First-principles data

[transition-state theory on rev-vdW-DF2//r2SCAN+rVV10 (no better than guessing on published processes)] bare Mo(110) versus amorphous Si3N4 with 4.3 NH2 and 4.3 NH per nm², initial uptake of MoCl5 after the inhibitor trimethoxy(phenyl)silane (100 Pa; a full layer wherever it stays), precursor at 10 Pa (remark: this method missed its lab check on sticking probabilities; first steps on ideal surfaces, not a film's selectivity; one patch of a glass that a learned potential made; the slab has a lower form; this approach missed its lab check on selectivity; uptake on Mo(110) may be too high; uptake on Si3N4 may be too high): lg of the substrate-to-substrate uptake rate ratio, Mo(110) divided by Si3N4, T = 250 °C = 0.0, lg of the substrate-to-substrate uptake rate ratio, Mo(110) divided by Si3N4, T = 400 °C = 0.5